Calculations on a Si atom (bonded to 2 O at 1.65 to 1.66 Å and 2 Si at 2.32 to 2.35 Å; 0.7 Å from the defect's centre; 0.9 Å into the Si from the interface) at a regular Si-Si bond with added H (charge -1; 0.5 Å into the Si from the interface) in a stack of (001)Si/SiO$_2$ structure (model no. 3) with PBEsol ΔSCF on HSE06 geometries (remark: atoms' shifts narrowly missed their lab check; one small model of the interface; the passivant doesn't stay bonded at the defect; the named bond stays whole, and another breaks; the frozen core made Si's shifts 12% too large in test molecules) yield a change in the same atom's Si 2p binding energy on introducing the defect of -0.31 eV, an initial-state contribution to the Si 2p core-level shift relative to the same atom without the defect of -0.29 eV and a contribution of final-state screening to the silicon 2p XPS shift compared with the same atom without the defect of -0.02 eV.